Computed values

free pair of neutral sulfur and germanium atoms, lowest state identified, atoms colliding head-on, vs. initial relative kinetic energy; scalar-relativistic LDA (remark: not checked against measurements); distance of closest approach (at 1 eV): 1.504 Å; distance of closest approach (at 3 eV): 1.464 Å; distance of closest approach (at 10 eV): 1.361 Å; distance of closest approach (at 30 eV): 1.193 Å; distance of closest approach (at 100 eV): 0.937 Å; distance of closest approach (at 300 eV): 0.708 Å